Relaxed structures from a DFT study of Co on C's site at the 30° Shockley partial in C (Fd-3m)

They can include metastable forms and reference structures, such as a clean host or a free molecule. Learned potentials proposed many of the starting structures, and made any amorphous part.

The defect in the dipole's cell (C575Co, net moment 1 μB), relaxed in r2SCAN:
576
Lattice="13.4648 -12.3769 0.6472 12.7765 12.3769 -0.4994 0 0 10.0687" pbc="T T T"
C 7.856 5.915 -0.18
C 10.813 3.85 -0.058
C 16.62 4.383 -0.07
C 12.256 5.908 -0.056
C 16.61 5.914 -0.083
C 9.33 6.425 -0.115
C 13.711 6.421 -0.05
C 18.054 6.434 -0.125
C 9.343 7.974 -0.102
C 10.817 8.486 -0.051
C 9.403 1.782 -0.024
C 13.775 1.799 0.016
C 10.849 2.309 -0.017
C 15.211 2.32 -0.005
C 15.18 3.86 -0.04
C 12.267 4.366 -0.045
C 13.719 7.961 -0.038
C 15.17 8.471 -0.045
C 10.856 10.033 -0.007
C 15.193 10.01 -0.011
C 12.33 10.546 0.024
C 8.117 -0.293 0.133
C 12.398 -0.263 0.087
C 9.509 0.237 0.077
C 13.83 0.255 0.07
C 8.142 -1.854 0.206
C 18.374 -4.373 0.305
C 6.736 -3.941 0.313
C 6.735 -2.455 0.303
C 19.839 -2.281 0.346
C 5.279 -4.427 0.375
C 19.842 -3.853 0.371
C 3.852 -1.859 0.466
C 21.379 -1.929 0.526
C 3.886 -0.282 0.558
C 2.506 0.25 0.62
Co 21.324 -0.166 0.69
C 2.63 1.815 0.739
C 25.879 -0.262 0.757
C 24.46 0.27 0.785
C 4.13 2.316 0.802
C 4.161 3.862 0.862
C 21.67 2.379 1.006
C 21.683 3.909 1.01
C 5.644 4.356 0.976
C 7.12 6.441 1.042
C 8.607 3.841 1.137
C 18.785 4.417 1.121
C 18.781 5.935 1.111
C 6.026 -0.436 1.2
C 7.183 1.744 1.154
C 20.209 1.923 1.164
C 8.639 2.294 1.186
C 17.372 2.342 1.217
C 13.003 3.853 1.225
C 17.349 3.88 1.179
C 10.071 4.363 1.177
C 14.449 4.37 1.217
C 10.063 5.91 1.164
C 14.437 5.908 1.205
C 11.526 6.424 1.195
C 15.884 6.423 1.187
C 11.537 7.969 1.21
C 15.889 7.955 1.194
C 13 8.48 1.229
C 14.575 -0.257 1.338
C 11.658 0.251 1.335
C 16.003 0.266 1.317
C 11.594 1.794 1.268
C 15.946 1.811 1.258
C 13.036 2.312 1.261
C 13.034 10.023 1.27
C 14.492 10.537 1.274
C 11.75 -10.539 1.38
C 13.208 -10.027 1.383
C 13.241 -8.483 1.428
C 14.703 -7.974 1.445
C 13.235 -3.86 1.442
C 13.2 -2.319 1.41
C 10.288 -1.816 1.419
C 14.643 -1.801 1.403
C 10.228 -0.272 1.361
C 18.843 -0.205 1.371
C 7.347 0.202 1.351
C 10.353 -7.959 1.471
C 10.354 -6.426 1.481
C 14.713 -6.43 1.465
C 11.802 -5.912 1.461
C 16.176 -5.921 1.496
C 11.789 -4.375 1.452
C 16.167 -4.373 1.487
C 8.887 -3.882 1.497
C 17.629 -3.854 1.527
C 8.862 -2.345 1.465
C 17.597 -2.306 1.484
C 6.009 -1.909 1.55
C 19.053 -1.756 1.52
C 19.117 -6.455 1.618
C 7.456 -5.934 1.563
C 7.451 -4.415 1.557
C 20.592 -4.371 1.683
C 4.557 -3.915 1.657
C 4.573 -2.392 1.671
C 20.066 0.507 1.693
C 22.079 -3.88 1.794
C 22.105 -2.323 1.832
C 4.738 0.213 1.791
C 23.6 -1.812 1.902
C 1.784 -0.271 1.859
C 0.366 0.259 1.893
C 23.709 -0.246 2.022
C 4.865 1.765 2.057
C 22.343 0.341 2.169
C 22.39 1.875 2.224
C 6.386 2.246 2.302
C 6.385 3.822 2.284
C 20.957 4.429 2.299
C 7.856 5.916 2.338
C 19.487 2.484 2.407
C 19.494 3.957 2.373
C 7.858 4.353 2.354
C 16.62 4.384 2.448
C 16.61 5.916 2.434
C 9.328 6.427 2.403
C 18.055 6.435 2.393
C 9.34 7.98 2.418
C 9.394 1.78 2.496
C 13.777 1.8 2.533
C 18.078 1.859 2.487
C 10.846 2.306 2.502
C 15.211 2.32 2.513
C 10.812 3.849 2.459
C 15.181 3.86 2.478
C 12.266 4.366 2.472
C 12.256 5.908 2.46
C 13.711 6.422 2.466
C 13.721 7.963 2.478
C 10.813 8.489 2.467
C 15.175 8.474 2.47
C 10.846 10.036 2.512
C 15.206 10.015 2.503
C 12.322 10.547 2.542
C 13.914 -10.55 2.627
C 12.404 -0.262 2.604
C 16.701 -0.245 2.613
C 9.469 0.239 2.607
C 13.835 0.256 2.587
C 18.074 0.285 2.58
C 11.05 -10.004 2.675
C 15.387 -10.036 2.652
C 11.073 -8.47 2.709
C 15.424 -8.493 2.704
C 12.523 -7.963 2.698
C 12.529 -6.425 2.714
C 13.983 -5.914 2.718
C 9.618 -4.386 2.743
C 13.97 -4.374 2.711
C 11.057 -3.864 2.711
C 15.423 -3.859 2.724
C 11.026 -2.325 2.679
C 15.385 -2.318 2.687
C 8.12 -1.835 2.728
C 12.461 -1.805 2.657
C 16.828 -1.792 2.697
C 8.025 -0.301 2.661
C 16.899 -7.989 2.753
C 8.184 -6.433 2.798
C 16.911 -6.437 2.773
C 9.629 -5.916 2.754
C 18.382 -5.926 2.839
C 18.38 -4.362 2.824
C 6.717 -3.898 2.834
C 6.702 -2.353 2.824
C 5.277 -4.418 2.893
C 19.856 -3.832 2.891
C 19.855 -2.256 2.872
C 3.886 -1.859 2.98
C 21.385 -1.764 3.092
C 3.991 -0.302 3.061
C 2.553 0.245 3.118
C 20.221 0.465 3.247
C 2.642 1.81 3.25
C 25.867 -0.262 3.28
C 21.558 -0.197 3.344
C 24.446 0.271 3.316
C 4.136 2.309 3.314
C 4.165 3.86 3.376
C 21.67 2.417 3.511
C 21.684 3.928 3.531
C 5.645 4.356 3.491
C 20.238 1.938 3.589
C 18.778 5.94 3.64
C 7.121 6.445 3.558
C 7.162 1.737 3.68
C 8.632 2.288 3.705
C 17.364 2.348 3.743
C 8.604 3.838 3.655
C 13.003 3.853 3.742
C 17.345 3.885 3.706
C 10.07 4.361 3.693
C 14.448 4.37 3.734
C 18.781 4.427 3.653
C 10.062 5.909 3.679
C 14.437 5.908 3.722
C 11.526 6.423 3.711
C 15.883 6.422 3.704
C 11.538 7.968 3.725
C 15.887 7.953 3.712
C 13.002 8.479 3.744
C 18.934 -0.199 3.807
C 11.662 0.251 3.845
C 11.595 1.794 3.783
C 15.939 1.813 3.784
C 13.036 2.312 3.778
C 13.037 10.022 3.782
C 14.497 10.537 3.786
C 11.747 -10.538 3.903
C 13.206 -10.026 3.903
C 13.24 -8.483 3.946
C 13.199 -2.319 3.929
C 10.29 -1.815 3.931
C 14.639 -1.801 3.924
C 10.235 -0.271 3.869
C 14.566 -0.257 3.868
C 7.272 0.201 3.935
C 15.986 0.265 3.85
C 10.353 -7.951 3.989
C 14.703 -7.973 3.963
C 10.356 -6.422 4
C 14.713 -6.429 3.982
C 11.802 -5.91 3.979
C 16.177 -5.918 4.013
C 11.789 -4.374 3.97
C 16.168 -4.37 4.004
C 8.887 -3.881 4.008
C 13.234 -3.859 3.96
C 17.633 -3.847 4.043
C 8.863 -2.345 3.977
C 17.602 -2.296 3.999
C 19.071 -1.74 4.026
C 19.118 -6.453 4.134
C 7.455 -5.932 4.074
C 7.451 -4.414 4.065
C 20.593 -4.363 4.199
C 4.553 -3.918 4.18
C 4.563 -2.4 4.206
C 5.984 -1.906 4.16
C 22.074 -3.866 4.308
C 22.102 -2.311 4.362
C 23.599 -1.813 4.429
C 1.798 -0.272 4.362
C 4.661 0.219 4.374
C 0.378 0.258 4.396
C 5.972 -0.434 4.522
C 23.69 -0.248 4.561
C 22.248 0.302 4.637
C 4.845 1.774 4.585
C 22.354 1.862 4.722
C 6.379 2.258 4.822
C 6.382 3.826 4.802
C 20.959 4.427 4.817
C 19.529 2.37 4.902
C 19.515 3.909 4.885
C 7.858 4.354 4.871
C 7.857 5.916 4.852
C 9.329 6.427 4.916
C 18.053 6.437 4.912
C 9.342 7.98 4.93
C 9.403 1.781 5.01
C 18.111 1.838 4.992
C 10.849 2.308 5.017
C 15.207 2.322 5.032
C 10.814 3.849 4.975
C 15.179 3.861 4.996
C 12.267 4.366 4.989
C 16.617 4.386 4.967
C 12.257 5.907 4.977
C 16.608 5.916 4.953
C 13.711 6.421 4.983
C 13.72 7.96 4.995
C 10.818 8.485 4.981
C 15.17 8.471 4.988
C 10.858 10.028 5.027
C 15.195 10.009 5.022
C 13.92 -10.55 5.139
C 12.396 -0.262 5.124
C 16.758 -0.244 5.111
C 9.509 0.237 5.111
C 13.827 0.256 5.107
C 18.197 0.298 5.065
C 13.773 1.8 5.052
C 12.333 10.544 5.055
C 11.037 -10.016 5.19
C 15.391 -10.037 5.166
C 11.066 -8.475 5.227
C 15.427 -8.493 5.218
C 12.521 -7.966 5.216
C 12.528 -6.426 5.232
C 13.983 -5.914 5.236
C 13.971 -4.372 5.228
C 11.055 -3.863 5.229
C 15.426 -3.857 5.241
C 11.023 -2.324 5.197
C 15.39 -2.314 5.203
C 8.142 -1.853 5.241
C 12.458 -1.805 5.175
C 16.841 -1.787 5.211
C 8.117 -0.293 5.168
C 16.901 -7.991 5.269
C 8.18 -6.429 5.317
C 16.912 -6.438 5.289
C 9.627 -5.915 5.272
C 9.615 -4.384 5.261
C 18.38 -4.362 5.341
C 6.736 -3.94 5.348
C 6.735 -2.454 5.338
C 18.383 -5.926 5.355
C 5.279 -4.426 5.411
C 19.854 -3.83 5.408
C 19.852 -2.253 5.392
C 3.853 -1.86 5.499
C 21.376 -1.771 5.623
C 3.888 -0.282 5.589
C 2.51 0.25 5.65
C 25.886 -0.264 5.783
C 24.469 0.265 5.815
C 2.632 1.815 5.771
C 4.131 2.316 5.835
C 21.504 -0.216 5.888
C 4.162 3.863 5.896
C 21.669 2.396 6.029
C 21.682 3.918 6.047
C 5.644 4.357 6.009
C 18.78 5.936 6.149
C 7.121 6.442 6.073
C 6.027 -0.436 6.234
C 7.183 1.744 6.188
C 20.23 1.911 6.163
C 8.639 2.293 6.22
C 8.608 3.84 6.17
C 17.35 3.881 6.216
C 10.071 4.361 6.209
C 18.785 4.419 6.158
C 10.064 5.906 6.194
C 14.437 5.908 6.24
C 11.528 6.421 6.227
C 15.884 6.424 6.222
C 11.541 7.965 6.241
C 15.889 7.955 6.229
C 11.593 1.794 6.303
C 15.948 1.811 6.294
C 13.036 2.312 6.297
C 17.374 2.343 6.252
C 13.003 3.853 6.26
C 14.448 4.371 6.253
C 13.004 8.477 6.261
C 13.04 10.02 6.301
C 14.497 10.536 6.306
C 11.755 -10.541 6.412
C 13.211 -10.027 6.415
C 13.201 -2.318 6.445
C 14.643 -1.801 6.438
C 10.227 -0.272 6.397
C 14.577 -0.257 6.376
C 18.892 -0.206 6.364
C 7.347 0.202 6.385
C 11.658 0.251 6.371
C 16.007 0.267 6.353
C 13.242 -8.484 6.461
C 10.352 -7.956 6.506
C 14.704 -7.974 6.479
C 10.355 -6.424 6.516
C 14.714 -6.43 6.499
C 11.802 -5.911 6.495
C 16.178 -5.919 6.53
C 11.789 -4.374 6.487
C 16.168 -4.371 6.521
C 8.887 -3.88 6.532
C 13.235 -3.859 6.477
C 8.861 -2.344 6.5
C 17.6 -2.301 6.516
C 10.288 -1.815 6.454
C 19.057 -1.751 6.547
C 20.216 0.434 6.492
C 7.455 -5.931 6.599
C 7.45 -4.413 6.593
C 17.631 -3.85 6.56
C 6.009 -1.908 6.584
C 19.118 -6.454 6.651
C 20.596 -4.369 6.713
C 4.557 -3.914 6.693
C 4.573 -2.392 6.705
C 22.082 -3.878 6.818
C 4.739 0.213 6.825
C 22.117 -2.331 6.871
C 23.62 -1.825 6.937
C 1.794 -0.272 6.887
C 0.383 0.257 6.918
C 23.753 -0.259 7.047
C 22.368 0.275 7.09
C 4.866 1.764 7.091
C 22.395 1.857 7.219
C 6.386 2.246 7.336
C 6.385 3.821 7.318
C 20.96 4.428 7.331
C 19.508 2.449 7.414
C 19.504 3.938 7.4
C 7.859 4.351 7.388
C 7.857 5.913 7.369
C 9.331 6.42 7.431
C 18.056 6.434 7.429
C 9.346 7.964 7.442
C 9.394 1.78 7.53
C 18.099 1.849 7.51
C 10.845 2.306 7.536
C 15.214 2.32 7.548
C 10.812 3.849 7.493
C 15.182 3.86 7.513
C 12.267 4.366 7.507
C 16.622 4.382 7.483
C 12.257 5.908 7.495
C 16.611 5.915 7.47
C 13.712 6.422 7.501
C 13.722 7.962 7.512
C 10.821 8.479 7.497
C 15.175 8.474 7.505
C 10.862 10.022 7.543
C 15.207 10.015 7.538
C 12.405 -0.262 7.639
C 16.733 -0.243 7.637
C 9.469 0.239 7.642
C 13.838 0.256 7.622
C 18.129 0.287 7.585
C 13.778 1.799 7.568
C 12.336 10.542 7.572
C 13.921 -10.55 7.657
C 11.055 -10.015 7.699
C 15.39 -10.035 7.684
C 11.073 -8.474 7.741
C 15.426 -8.492 7.737
C 12.524 -7.965 7.731
C 12.53 -6.425 7.748
C 13.972 -4.373 7.745
C 11.058 -3.864 7.746
C 11.026 -2.325 7.714
C 15.39 -2.316 7.721
C 12.462 -1.805 7.692
C 16.837 -1.79 7.729
C 8.025 -0.301 7.696
C 16.9 -7.989 7.787
C 8.184 -6.434 7.833
C 16.912 -6.438 7.807
C 9.629 -5.916 7.788
C 13.984 -5.914 7.752
C 9.618 -4.385 7.778
C 15.425 -3.858 7.757
C 8.119 -1.835 7.763
C 18.383 -5.927 7.872
C 5.277 -4.418 7.929
C 18.381 -4.364 7.856
C 6.716 -3.897 7.87
C 19.859 -3.838 7.921
C 6.702 -2.353 7.859
C 19.864 -2.267 7.901
C 3.887 -1.859 8.015
C 21.413 -1.796 8.116
C 3.992 -0.302 8.096
C 2.555 0.245 8.152
C 20.293 0.423 8.217
C 25.897 -0.265 8.299
C 21.625 -0.232 8.3
C 24.499 0.262 8.324
C 2.643 1.81 8.284
C 4.136 2.308 8.348
C 4.164 3.859 8.41
C 21.686 2.4 8.521
C 5.645 4.354 8.525
C 20.267 1.897 8.59
C 21.689 3.918 8.556
C 7.12 6.438 8.591
C 7.161 1.737 8.715
C 8.632 2.288 8.74
C 8.604 3.838 8.689
C 17.351 3.878 8.737
C 10.07 4.36 8.728
C 18.788 4.412 8.682
C 10.063 5.907 8.714
C 18.782 5.933 8.671
C 11.527 6.421 8.746
C 15.883 6.422 8.739
C 15.887 7.953 8.747
C 18.982 -0.213 8.821
C 11.595 1.794 8.818
C 15.949 1.81 8.815
C 13.037 2.312 8.812
C 17.376 2.34 8.772
C 13.003 3.853 8.777
C 14.449 4.37 8.769
C 14.437 5.907 8.757
C 11.54 7.966 8.76
C 13.003 8.478 8.78
C 13.04 10.022 8.818
C 14.498 10.537 8.822
C 11.764 -10.542 8.927
C 13.213 -10.025 8.933
C 10.235 -0.271 8.903
C 14.576 -0.257 8.899
C 11.662 0.251 8.879
C 16.005 0.265 8.878
C 13.243 -8.482 8.979
C 10.355 -7.955 9.02
C 14.704 -7.973 8.996
C 10.356 -6.424 9.032
C 14.714 -6.429 9.016
C 11.803 -5.911 9.012
C 16.178 -5.919 9.047
C 11.789 -4.374 9.004
C 16.169 -4.371 9.037
C 8.887 -3.882 9.043
C 13.235 -3.859 8.994
C 8.863 -2.345 9.011
C 13.201 -2.319 8.963
C 17.607 -2.298 9.029
C 10.29 -1.816 8.965
C 14.643 -1.801 8.957
C 7.271 0.201 8.97
C 7.456 -5.935 9.108
C 7.451 -4.416 9.1
C 17.634 -3.85 9.075
C 19.08 -1.755 9.052
C 19.117 -6.457 9.167
C 20.594 -4.376 9.229
C 4.553 -3.918 9.215
C 4.563 -2.399 9.242
C 5.984 -1.905 9.195
C 22.087 -3.9 9.324
C 22.12 -2.368 9.37
C 23.618 -1.829 9.45
C 1.798 -0.272 9.4
C 4.66 0.219 9.41
C 0.381 0.258 9.431
C 23.756 -0.257 9.55
C 22.419 0.322 9.476
C 5.971 -0.434 9.558
C 4.844 1.774 9.62
C 22.39 1.852 9.72
C 6.382 3.825 9.837
C 20.962 4.414 9.847
C 6.378 2.258 9.857
C 19.535 2.346 9.936
C 19.522 3.894 9.914
C 7.858 4.353 9.906
C 18.118 1.83 10.024
C 16.77 -0.246 10.141
C 18.216 0.298 10.101
C 13.92 -10.55 10.174
C 11.052 -10.01 10.216
C 15.391 -10.037 10.201
C 12.524 -7.964 10.249
C 11.023 -2.325 10.231
C 15.393 -2.314 10.236
C 12.459 -1.806 10.209
C 16.846 -1.789 10.243
C 11.072 -8.473 10.258
C 15.426 -8.494 10.253
C 16.9 -7.992 10.303
C 8.182 -6.436 10.349
C 12.53 -6.425 10.265
C 16.91 -6.441 10.323
C 9.627 -5.918 10.305
C 13.984 -5.914 10.27
C 9.615 -4.385 10.295
C 13.972 -4.372 10.262
C 11.056 -3.864 10.263
C 15.427 -3.857 10.274
C 18.379 -5.932 10.39
